Simulation summary

FePdOTe(100) surface (P4/nmm), 5.8-Å-thick slab
functional: CHGNet 0.3.0 (machine-learned potential)
surface energy: 0.30 J/m²

NiPd2RuGe2(001) surface (P4_2/nmc), 12.7-Å-thick slab
functional: DFT-HSE06
remark: doubtful: it includes the strain energy of another functional's geometry
surface energy: 1.29 J/m²

InPt2Ba(10-10) surface (P6_3/mmc), 8.0-Å-thick slab
functional: r2SCAN+SOC
remark: doubtful: it includes the strain energy of another functional's geometry
surface energy: 1.23 J/m²

BiF3(0001) surface (P-3c1), 3.6-Å-thick slab
functional: DFT-HSE06
surface energy: 0.28 J/m²